DFT results

Crystal, Space group, System, Functional, Remark, Result, experimental value
BAlAsSb, "R3m, no. 160", -, DFT-PBEsol, -, directional harmonic mean hole mass ⟨1/m_h*⟩⁻¹ 0.216 m0, -
SiO2, Fd-3m, +2% biaxial strain in the (110) plane, DFT-PBE, -, density ρ 1.877 g/cm^3; average nearest-neighbor distance ⟨d_NN⟩ 1.626 Å; d_min(Si–first shell) 1.622 Å; d_max from Si to its first coordination shell 1.636 Å; lattice strain Δd/d_0 of the (110) planes -1.618 %, "unstrained SiO2 (high-temperature cristobalite (cubic), Fd-3m): density = 2.22 g/cm³ (high-temperature form)"
Al8P3As5, "P2, no. 3", same cell size and shape as Ga8P3As5, DFT-r2SCAN, -, directional harmonic mean hole mass ⟨1/m_h*⟩⁻¹ 0.308 m0, -
TiGeO4, "Cmmm, no. 65", -, DFT-PBE, -, volume 10.2 Å^3/atom, -
Nb2Ta3, I4/mmm, on the lattice of Nb2W3, optB88-vdW, -, DOS within ~0.2 eV of E_F 1.321 states/eV per atom, -
Al3PAsSb, "Imm2, no. 44", -, DFT-r2SCAN, -, formation energy -0.50 eV atom⁻¹, -
antifluorite Li2Se, -, -, DFT-PBE, -, directional harmonic mean hole mass ⟨1/m_h*⟩⁻¹ 0.584 m0; G_H 26.44 GPa; Young's modulus E in the Hill approximation 62.98 GPa; elastic constant C11 66.82 GPa; elastic constant C12 17.50 GPa, -
In4PSb3, "Amm2, no. 38", -, PET-OMat-S (machine-learned potential), -, minimum optical phonon frequency ω_min at the Γ point (imaginary modes negative) 15.93 cm⁻¹, -
hexagonal diamond (C), -, +1.6% (0001) biaxial strain, RPBE, -, electron effective mass 0.40 m0, "unstrained C (diamond, Fd-3m): electron mass = 0.386 m_e (single crystal, conductivity, time-resolved cyclotron resonance)"
Ga3InSb4, "P-43m, no. 215", -0.75% (111) biaxial strain, DFT-PBE, -, computed band-gap energy 0.00 eV, "unstrained Ga0.75In0.25Sb (alloy, F-43m): band gap = 0.5 eV (polycrystal, 300 K, electrical and optical)"
Na3Fe3NiO8, R-3m, -, DFT-PBEsol, doubtful, cell parameter a 5.695 Å; unit-cell edge length c 15.91 Å; density ρ 4.717 g/cm^3; average nearest-neighbor distance ⟨d_NN⟩ 1.994 Å, -
Sn2Cr3O9, "Cc, no. 9", -, DFT-r2SCAN, -, maximum spin magnetic moment on a single atom 2.880 Bohr magnetons, -
SnAs2S4, Pnma, -, PET-MAD-S 1.6 (machine-learned potential), without LO-TO splitting, ω_max(Γ) 373 cm⁻¹, -
paraelectric NbLiO3, "R-3c, no. 167", +1% (0001) biaxial strain, DFT-PBE, -, lattice strain Δd/d_0 of the (0001) planes -0.712 %, -
Mn4GaAlB4, C2/m, "+1.5% biaxial strain in the (010) plane, other dimensions held", DFT (LDA), -, magnetic moment per atom 0.14 μ_B/atom, -
Cs3TaNb2O9, P4mm, -, MACE-MPA-0+D3(BJ) (machine-learned potential), -, G_H 18.41 GPa; Young's modulus E in the Hill approximation 50.31 GPa; Poisson's ratio (Voigt–Reuss–Hill average) 0.367, -